[DFT-r2SCAN] tetragonal LuTaO₄ (No. 115): unit cell dimension a = 3.550 Å, lattice constant c = 5.328 Å, mass density = 10.39 g cm⁻³, average nearest-neighbour interatomic distance = 2.077 Å [measured: LuTaO4 (phase not stated): density = 9.75 g/cm³]
[PET-OMat-S (machine-learned potential)] NiPd (P-6m2): V/N = 13 Å^3/atom